Computed values

Sc2MnGe2 in P4/mbm | r2SCAN+rVV10 (remark: not the ground state; doubtful: it includes the strain energy of another functional's geometry) | energy of formation: -0.78 eV per atom
CaCu4Zn2 in I4/mmm, (101) surface, 11.7 Å film | SOGGA (remark: doubtful) | density of states within about 0.2 eV of the Fermi level: 0.318 states/eV per atom
Zr5Ru4Ni in P4/mmm, (110) surface plane, thickness t = 9.1 Å | HSE12s (remark: doubtful: it includes the strain energy of another functional's geometry) | surface energy: 2.19 J/m²
Cr3MoB4 in Cm | r²SCAN | density of states within about 0.4 eV of the Fermi level: 0.587 states/eV per atom | energy of mixing from CrB and MoB in the Cmcm structure: 36.15 meV/atom
Y3Zn in P4/mmm | optPBE-vdW | density of states within about 0.4 eV of the Fermi level: 1.316 states/eV per atom
B2 YbZn in Pm-3m, Au substituting for Zn, 1 in 16 | GGA-PBEsol (remark: doubtful) | density of states within about 0.4 eV of the Fermi level: 4.747 states/eV per atom
TaRuRhGa in I-4m2, (100) surface, 6.2 Å film | r²SCAN | mean distance to the nearest neighbour: 2.635 Å | distance between the film's outermost nuclei: 4.425 Å | shortest distance between two atoms: 2.613 Å
RbVBr3, thin (10-10)-oriented layer, thickness ≈ 13 Å, Na substituted for the outermost Rb | PBEsol+DMFT | largest lasting moment of a d shell in the paramagnet: 2.955 μB | largest instantaneous moment of a d shell: 3.047 μB
In6NP4As in R3, neutral In monovacancy (site 4 of 4), 24 atoms per supercell, pure elements as reference | r2SCAN+rVV10 | defect formation energy: 4.64 eV
Ga5P4As in I-4m2 | MACE-MPA-0 (machine-learned potential) | lowest optical phonon at the zone centre (negative if imaginary): 67.04 cm⁻¹
RuCoNi2 in P-6m2, (11-20) surface, 6.4 Å film | HSE (remark: doubtful: the run may have ended in a false, metastable or unconverged electronic or spin state) | work function: 4.38 eV
CdAl2S3Se in P1 | HSE | computed widest gap near the Fermi level: 3.559 eV | computed gap between filled and empty levels: 3.559 eV
ZrInTe in P4/nmm, I on the Te site, site fraction 1/8 | HSEsol | density of states within about 0.4 eV of the Fermi level: 0.347 states/eV per atom
Mg4ZnIn5 in P-1, (001) surface plane, thickness t = 13.5 Å | rev-vdW-DF2 (remark: doubtful: it includes the strain energy of another functional's geometry) | surface energy: 0.63 J/m²
La2CuSi in R3m, (11-20) surface plane, thickness t = 8.4 Å | HISS | work function: 3.01 eV
LuPb2 in I4/mmm, (101) surface plane, thickness t = 3.6 Å | HSE | work function: 4.05 eV